Q: What does DFT-r2SCAN give for PbSrPBr (R3m) (+1% uniaxial strain along [1-100])?
A: The CBM effective mass is 0.28 m0.

Task: estimate the MACE-MPA-0 (machine-learned potential) result for Pb3CdSe4 (P4/mmm).
Answer: volume 28.6 Å^3/atom